DFT results

r2SCAN run on Be1 Co1 Ni1 Si1 in F-43m, No. 216 finished: mass density = 6.61 g/cm^3, energy of cohesion = 4.96 eV atom⁻¹, DOS(EF) = 0.207 per eV per atom
r2SCAN run on CsIn4As2 in I4/mmm finished: theoretical energy gap = 0.00 eV